First-principles data

Q: What does PBE give for manganese monosulfide (P63/mmc) (at 20 GPa)?
A: The change in cell volume is -26.54 %.

Q: What does r²SCAN give for Cr2P4TaW (Amm2) (at 6 GPa)?
A: The mean density of states in a window of roughly ±0.2 eV centred on EF is 0.372 states/eV per atom.

Task: estimate the LDA result for a sheet of In3GaTe4 (+4.5% biaxial strain in its plane).
Answer: EA 5.0 eV

Q: What does LDA give for In2PSb (P3m1) (+0.5% biaxial strain in the (0001) plane)?
A: The volume is 29 Å^3/atom.

Task: estimate the LDA result for Ga2AlPAs2 (I-4m2).
Answer: hole eff. mass (directional harmonic avg.) 0.173 m_0

Task: estimate the PBE result for IrPtSi2 (P21/m) (+0.75% biaxial strain in the (001) plane).
Answer: longest Ir bond length in the first coordination shell 3.023 Å and lattice strain perpendicular to the (001) planes -0.625 %

Task: estimate the r²SCAN result for Co7Mo3Nb2W (R3m) (-0.75% biaxial strain in the (11-20) plane) (remark: doubtful).
Answer: volume 13 Å^3/atom

Q: What does r²SCAN give for BaSr3 (Fm-3m)?
A: The elastic tensor component C44 is 11.36 GPa and the Hill-averaged Poisson ratio is 0.269.

Q: What does GFN1-xTB (tight binding) give for rhombohedral tungsten disulphide (remark: doubtful)?
A: The conduction-band effective mass is 0.88 m_0.

Task: estimate the HSE06 result for Mg2O3Zn (P-3m1) (-1.5% uniaxial strain along [0001], other dimensions held).
Answer: calculated minimum direct band gap 5.219 eV

Q: What does r²SCAN give for Co6LuNaO8 (R-3)?
A: The largest local spin magnetic moment μ_spin is 2.510 μ_B.

Task: estimate the PBEsol result for Al2Mg3O6 (R3m) (+0.8% biaxial strain in the (0001) plane) (remark: doubtful).
Answer: hole eff. mass (directional harmonic avg.) 2.441 m_0